r2SCAN+rVV10 shifted to the HSE06 gap gives monoclinic Na₃Bi₂ScSe₆ (C2/m) a refractive index along c* at a wavelength of 589 nm of 3.00, a refractive index n along [100] at λ = 589 nm of 3.60 and a refractive index along the b axis at 589 nm of 3.61.
r2SCAN+U shifted to the HSE06 gap predicts that tetragonal CaCdMnF₆ (P4₂nm) has a refractive index for 589 nm light polarised normal to the c axis of 1.48 and a c-axis refractive index at 589 nm of 1.51.